Calculated properties

cod adsorbed on Ir(211), cod: 1,5-cyclooctadiene by detailed balance with unit sticking on RPBE//rev-vdW-DF2 (remark: the same calculation in rev-vdW-DF2 missed its lab check on binding energies) => log10 of the desorption rate constant in s⁻¹ (200 °C) 3.3, log10 of the desorption rate constant in s⁻¹ (300 °C) 5.9, log10 of the desorption rate constant in s⁻¹ (400 °C) 7.8
Al(C$_{2}$H$_{5}$)$_{3}$ adsorbed on Al-terminated γ-TiAl(110) by detailed balance with unit sticking on rev-vdW-DF2 (remark: this method missed its lab check on binding energies; some starts fell apart, so it may be short-lived) => log10 of the desorption rate constant in s⁻¹ (200 °C) 7.3, log10 of the desorption rate constant in s⁻¹ (300 °C) 9.3, log10 of the desorption rate constant in s⁻¹ (400 °C) 10.7
CH$_{3}$Cl adsorbed on the silicon-terminated (021) face of the C49 polymorph of TiSi$_{2}$ (a axis shortest, b axis longest) by detailed balance with unit sticking on rev-vdW-DF2 (remark: this method missed its lab check on binding energies) => log10 of the desorption rate constant in s⁻¹ (200 °C) 11.7, log10 of the desorption rate constant in s⁻¹ (300 °C) 12.0, log10 of the desorption rate constant in s⁻¹ (400 °C) 12.2
MoOI$_{3}$ adsorbed on the Si-terminated (10$\bar{1}$1) surface of hexagonal MoSi$_{2}$ by detailed balance with unit sticking on RPBE//rev-vdW-DF2 (remark: the same calculation in rev-vdW-DF2 missed its lab check on binding energies; the surface itself rearranges) => log10 of the desorption rate constant in s⁻¹ (200 °C) 3.0, log10 of the desorption rate constant in s⁻¹ (300 °C) 5.8, log10 of the desorption rate constant in s⁻¹ (400 °C) 7.8
C$_{2}$H$_{2}$ on Si-terminated TiSi(210) (b < c < a setting) by detailed balance with unit sticking on RPBE//rev-vdW-DF2 (remark: the same calculation in rev-vdW-DF2 missed its lab check on binding energies) => log10 of the desorption rate constant in s⁻¹ (200 °C) -1.3, log10 of the desorption rate constant in s⁻¹ (300 °C) 1.9, log10 of the desorption rate constant in s⁻¹ (400 °C) 4.2
AlF* on Al-terminated Al$_{3}$Ti(110) by detailed balance with unit sticking on rev-vdW-DF2 (remark: this method missed its lab check on binding energies) => log10 of the desorption rate constant in s⁻¹ (200 °C) -3.6, log10 of the desorption rate constant in s⁻¹ (300 °C) -0.4, log10 of the desorption rate constant in s⁻¹ (400 °C) 1.9
SiH$_{2}$Cl$_{2}$ adsorbed on the Mo (321) facet by detailed balance with unit sticking on optB88-vdW//rev-vdW-DF2 (remark: the same calculation in rev-vdW-DF2 missed its lab check on binding energies; some starts fell apart, so it may be short-lived) => log10 of the desorption rate constant in s⁻¹ (200 °C) 7.4, log10 of the desorption rate constant in s⁻¹ (300 °C) 8.8, log10 of the desorption rate constant in s⁻¹ (400 °C) 9.8
AlF(N(CH$_{3}$)$_{2}$)2 adsorbed on the mixed Al–Co termination of CoAl(110) by detailed balance with unit sticking on rev-vdW-DF2 (remark: this method missed its lab check on binding energies) => log10 of the desorption rate constant in s⁻¹ (200 °C) -7.1, log10 of the desorption rate constant in s⁻¹ (300 °C) -2.5, log10 of the desorption rate constant in s⁻¹ (400 °C) 0.7
NH$_{3}$ adsorbed on the Ru (10$\bar{1}$1) facet by detailed balance with unit sticking on RPBE//rev-vdW-DF2 (remark: the same calculation in rev-vdW-DF2 missed its lab check on binding energies) => log10 of the desorption rate constant in s⁻¹ (200 °C) 8.3, log10 of the desorption rate constant in s⁻¹ (300 °C) 9.4, log10 of the desorption rate constant in s⁻¹ (400 °C) 10.2
C2H6 adsorbed on W(110) by detailed balance with unit sticking on rev-vdW-DF2 (remark: this method missed its lab check on binding energies) => log10 of the desorption rate constant in s⁻¹ (200 °C) 11.8, log10 of the desorption rate constant in s⁻¹ (300 °C) 12.1, log10 of the desorption rate constant in s⁻¹ (400 °C) 12.3
H$_{2}$O(ads) on CoSi(100) with Co/Si termination by detailed balance with unit sticking on optB88-vdW//rev-vdW-DF2 (remark: the same calculation in rev-vdW-DF2 missed its lab check on binding energies) => log10 of the desorption rate constant in s⁻¹ (200 °C) 9.1, log10 of the desorption rate constant in s⁻¹ (300 °C) 10.1, log10 of the desorption rate constant in s⁻¹ (400 °C) 10.8
SiF$_{3}$CH$_{3}$ on the Si-terminated PtSi(011) surface (axes b < a < c) by detailed balance with unit sticking on r2SCAN+rVV10//rev-vdW-DF2 (remark: the same calculation in rev-vdW-DF2 missed its lab check on binding energies) => log10 of the desorption rate constant in s⁻¹ (200 °C) 12.3, log10 of the desorption rate constant in s⁻¹ (300 °C) 12.8, log10 of the desorption rate constant in s⁻¹ (400 °C) 13.0
BH$_{2}$Cl adsorbed on the Cu (111) facet by detailed balance with unit sticking on r2SCAN+rVV10//rev-vdW-DF2 (remark: the same calculation in rev-vdW-DF2 missed its lab check on binding energies) => log10 of the desorption rate constant in s⁻¹ (200 °C) 2.3, log10 of the desorption rate constant in s⁻¹ (300 °C) 4.7, log10 of the desorption rate constant in s⁻¹ (400 °C) 6.4
CH2CCCCH2 adsorbed on Co/Si-terminated CoSi2(110) by detailed balance with unit sticking on optB88-vdW//rev-vdW-DF2 (remark: the same calculation in rev-vdW-DF2 missed its lab check on binding energies) => log10 of the desorption rate constant in s⁻¹ (200 °C) -13.1, log10 of the desorption rate constant in s⁻¹ (300 °C) -7.4, log10 of the desorption rate constant in s⁻¹ (400 °C) -3.4
adsorbed [Al(N(CH$_{3}$)$_{2}$)2(acac)] on the aluminum/nickel-terminated (110) surface of NiAl, acac: acetylacetonate by detailed balance with unit sticking on rev-vdW-DF2 (remark: this method missed its lab check on binding energies) => log10 of the desorption rate constant in s⁻¹ (200 °C) -0.6, log10 of the desorption rate constant in s⁻¹ (300 °C) 3.0, log10 of the desorption rate constant in s⁻¹ (400 °C) 5.5
SiH$_{3}$I adsorption on Ru/Si-terminated CsCl-type RuSi(110) by detailed balance with unit sticking on optB88-vdW//rev-vdW-DF2 (remark: the same calculation in rev-vdW-DF2 missed its lab check on binding energies; a pose with a barely broken bond is lower; some starts fell apart, so it may be short-lived) => log10 of the desorption rate constant in s⁻¹ (200 °C) 0.1, log10 of the desorption rate constant in s⁻¹ (300 °C) 3.0, log10 of the desorption rate constant in s⁻¹ (400 °C) 5.0
(CH3)2NNH2 adsorbed on Ni(111) by detailed balance with unit sticking on r2SCAN+rVV10//rev-vdW-DF2 (remark: the same calculation in rev-vdW-DF2 missed its lab check on binding energies) => log10 of the desorption rate constant in s⁻¹ (200 °C) 1.2, log10 of the desorption rate constant in s⁻¹ (300 °C) 4.0, log10 of the desorption rate constant in s⁻¹ (400 °C) 6.0
SiCl3N(C(CH3)(NCH3))(CH3) adsorbed on Si-terminated IrSi(011) (axes b < a < c) by detailed balance with unit sticking on r2SCAN+rVV10//rev-vdW-DF2 (remark: the same calculation in rev-vdW-DF2 missed its lab check on binding energies; a lower, chelated state may have been missed) => log10 of the desorption rate constant in s⁻¹ (200 °C) 2.2, log10 of the desorption rate constant in s⁻¹ (300 °C) 5.2, log10 of the desorption rate constant in s⁻¹ (400 °C) 7.3
SiH4 adsorbed on Si-terminated NiSi2(111) by detailed balance with unit sticking on rev-vdW-DF2 (remark: this method missed its lab check on binding energies) => log10 of the desorption rate constant in s⁻¹ (200 °C) 12.0, log10 of the desorption rate constant in s⁻¹ (300 °C) 12.1, log10 of the desorption rate constant in s⁻¹ (400 °C) 12.2
CH3F adsorbed on Al-terminated Al3Ta(110) by detailed balance with unit sticking on rev-vdW-DF2 (remark: this method missed its lab check on binding energies) => log10 of the desorption rate constant in s⁻¹ (200 °C) 12.2, log10 of the desorption rate constant in s⁻¹ (300 °C) 12.5, log10 of the desorption rate constant in s⁻¹ (400 °C) 12.7
Al(CH3CH(CH2)CH3)2Cl adsorbed on Al/Rh-terminated RhAl(110) by detailed balance with unit sticking on rev-vdW-DF2 (remark: this method missed its lab check on binding energies; an adsorbate has partly split) => log10 of the desorption rate constant in s⁻¹ (200 °C) -3.8, log10 of the desorption rate constant in s⁻¹ (300 °C) 0.1, log10 of the desorption rate constant in s⁻¹ (400 °C) 2.9
Co(acac)2 adsorbed on Co(0001), acac: acetylacetonate by detailed balance with unit sticking on optB88-vdW//rev-vdW-DF2 (remark: the same calculation in rev-vdW-DF2 missed its lab check on binding energies) => log10 of the desorption rate constant in s⁻¹ (200 °C) -6.0, log10 of the desorption rate constant in s⁻¹ (300 °C) -1.3, log10 of the desorption rate constant in s⁻¹ (400 °C) 2.0
ZrCl3 adsorbed on Si-terminated ZrSi2(021) (axes c < a < b) by detailed balance with unit sticking on RPBE//rev-vdW-DF2 (remark: the same calculation in rev-vdW-DF2 missed its lab check on binding energies) => log10 of the desorption rate constant in s⁻¹ (200 °C) -3.3, log10 of the desorption rate constant in s⁻¹ (300 °C) 0.3, log10 of the desorption rate constant in s⁻¹ (400 °C) 2.9
CH$_{4}$(ads) on NiSi(111) with Ni/Si termination by detailed balance with unit sticking on optB88-vdW//rev-vdW-DF2 (remark: the same calculation in rev-vdW-DF2 missed its lab check on binding energies) => log10 of the desorption rate constant in s⁻¹ (200 °C) 10.7, log10 of the desorption rate constant in s⁻¹ (300 °C) 10.9, log10 of the desorption rate constant in s⁻¹ (400 °C) 11.0
cyclo[CH(SiI$_{3}$)CHCHCHCH] adsorbed on the Ni-terminated (100) surface of δ-Ni$_{2}$Si (lattice axes b < a < c) by detailed balance with unit sticking on rev-vdW-DF2 (remark: this method missed its lab check on binding energies) => log10 of the desorption rate constant in s⁻¹ (200 °C) -8.8, log10 of the desorption rate constant in s⁻¹ (300 °C) -3.8, log10 of the desorption rate constant in s⁻¹ (400 °C) -0.4
SiHF$_{3}$ adsorbed on the Si-terminated (112) surface of tetragonal WSi$_{2}$ by detailed balance with unit sticking on r2SCAN+rVV10//rev-vdW-DF2 (remark: the same calculation in rev-vdW-DF2 missed its lab check on binding energies) => log10 of the desorption rate constant in s⁻¹ (200 °C) 12.8, log10 of the desorption rate constant in s⁻¹ (300 °C) 13.1, log10 of the desorption rate constant in s⁻¹ (400 °C) 13.3
AlCl(ads) on Al$_{3}$Sc(111) with Al/Sc termination by detailed balance with unit sticking on optB88-vdW//rev-vdW-DF2 (remark: the same calculation in rev-vdW-DF2 missed its lab check on binding energies) => log10 of the desorption rate constant in s⁻¹ (200 °C) -4.3, log10 of the desorption rate constant in s⁻¹ (300 °C) -0.8, log10 of the desorption rate constant in s⁻¹ (400 °C) 1.6
cyclo[CH$_{2}$CH$_{2}$CH$_{2}$CH$_{2}$CH$_{2}$CH$_{2}$CHCH](ads) on Rh(111) by detailed balance with unit sticking on r2SCAN+rVV10//rev-vdW-DF2 (remark: the same calculation in rev-vdW-DF2 missed its lab check on binding energies; the slab's lower magnetic state isn't used) => log10 of the desorption rate constant in s⁻¹ (200 °C) -3.6, log10 of the desorption rate constant in s⁻¹ (300 °C) 0.1, log10 of the desorption rate constant in s⁻¹ (400 °C) 2.6
CO adsorbed on Si-terminated MnP-type RhSi(011) (axes b < a < c) by detailed balance with unit sticking on RPBE//rev-vdW-DF2 (remark: the same calculation in rev-vdW-DF2 missed its lab check on binding energies) => log10 of the desorption rate constant in s⁻¹ (200 °C) 8.1, log10 of the desorption rate constant in s⁻¹ (300 °C) 9.4, log10 of the desorption rate constant in s⁻¹ (400 °C) 10.4